- Cr2N in P63/mmc: HSE06 lowest optical phonon at the zone centre (negative if imaginary) -168.7 cm⁻¹
- quaternary Heusler MnCoNiSn in F-43m, +0.5% biaxial strain in the (001) plane: HSE06 theoretical band gap 0.00 eV
- Cu2ZnGeTe3S in Cm, +1.2% uniaxial strain along [010]: r2SCAN lowest optical phonon at the zone centre (negative if imaginary) 59.65 cm⁻¹
- Be1 Ge2 N4 Zn1 in I-4: r2SCAN mean electron mass 0.26 m_e
- Hg1 Mg7 O8 in Pmmm: PBEsol mean electron mass 0.34 m_e
- C1 N1 Na1 O1 in Cmcm: r²SCAN+D3(BJ) lowest optical phonon at the zone centre (negative if imaginary) 91.07 cm⁻¹
- VS2 in P63mc: rVV10 (remark: not the ground state; doubtful) density 3.592 g/cm³, mean distance to the nearest neighbour 2.370 Å, lattice constant a 3.220 Å, lattice constant c 11.85 Å, mean distance from the V site to its 6 nearest neighbours 2.370 Å
- SrS2 in C2/c, on the lattice of CaS2: PBEsol (remark: doubtful) mean electronic relative permittivity 7.406, long-wavelength refractive index (mean over directions) 2.721
- Hf1 I6 K2 in R-3: PET-OMat-S+D3(BJ) (machine-learned potential) shear modulus (Hill average) 3.37 GPa, Young's modulus (Hill average) 9.29 GPa, elastic constant C11 20.21 GPa, elastic constant C12 11.75 GPa, elastic constant C13 7.51 GPa, elastic constant C33 21.41 GPa
- Mg1 O1 Sc3 in Pm-3m, +4.5% shear strain between [110] and [001]: HSE12 density of states within about 0.2 eV of the Fermi level 0.401 states/eV per atom, energy relative to the unstrained cell 9.951 meV/atom, shear stress 3.933 GPa
- AlPtNiZn in I-4m2: HSE06 (remark: doubtful: it includes the strain energy of another functional's geometry) energy of formation -0.74 eV/atom
- CoCd2O3 in Cc: PBEsol (remark: not the ground state) energy of formation -0.85 eV/atom